[r2SCAN] Y2NiRh [Pmmn], 2 + 2 superlattice: mean distance from Rh to its 8 nearest neighbours = 2.805 Å
[TM] beta-W-type Nb3In (remark: doubtful: it includes the strain energy of another functional's geometry): formation energy = -0.06 eV/atom
[r2SCAN] Ti2Mo2GeSi [P4mm]: density of states within about 0.4 eV of the Fermi level = 0.797 states/eV per atom
[PET-MAD-S 1.6 (machine-learned potential)] SrCuAlN [P4/nmm]: elastic constant C44 = 35.95 GPa, highest zone-centre vibration of the computed cell = 817.4 cm⁻¹, Poisson's ratio (Hill average) = 0.307, longitudinal speed of sound in a polycrystal = 5.268 km/s, transverse speed of sound in a polycrystal = 2.781 km/s, elastic Debye temperature = 358.5 K
[PBEsol] Cu2InGaO4 [R-3m], 1 + 1 superlattice: formation energy = -1.25 eV/atom
[r2SCAN-L] NpAl2 [P6/mmm] (remark: doubtful: it includes the strain energy of another functional's geometry): formation energy = -0.28 eV/atom
[r2SCANh] Cu2AlGaS4 [P222_1], 2 + 2 superlattice: onset of strong absorption (10 per μm) = 3.279 eV, reflectance at 589 nm = 20.47 %, refractive index at 589 nm = 2.652, extinction coefficient at 589 nm = 0.000, refractive index at 193 nm = 2.690, extinction coefficient at 193 nm = 1.010
[MACE-MPA-0 (machine-learned potential)] NbMoRu2Co2 [P-6m2], 1 + 1 superlattice: elastic Debye temperature = 463.0 K
[HSE06] Ag2AlGaO4 [P-3m1], 3 + 3 superlattice: hole mass (harmonic mean over directions) = 0.982 m_e
[SevenNet-0+D3(BJ) (machine-learned potential)] GaInSeS [P3m1]: volume = 25.2 Å³/atom
[PBEsol] SrZnIn2Pb [I4mm]: density of states within about 0.4 eV of the Fermi level = 0.358 states/eV per atom, highest zone-centre vibration of the computed cell = 169.7 cm⁻¹
[r2SCAN] Ba2AlGaSn2H2 [P3m1], 1 + 1 superlattice: volume = 24.3 Å³/atom